{"formula": "germanium (100) surface (2×1) whose dimers each carry one hydrogen atom and one SH group, with all the groups on the same side of the row", "case": "surface S atom (bonded to Ge, and to Si of the adsorbate; 0.1 Å above the adsorbate-free surface's top heavy atom) beside the adsorbed product of the step S-H* + SiH3(NiPr2) → S-SiH3* + HNiPr2, coverage 0.78 per nm²", "xc": "r2SCAN+rVV10", "remark": "the product may have lower forms", "S-Ge bond distance [Å]": 2.26, "surface–adsorbate S–Si bond length [Å]": 2.13}